First-principles data

1. C12H16NiO2S8 (space group P-1): HSE06+D3(BJ) calculated band gap Eg 1.0 eV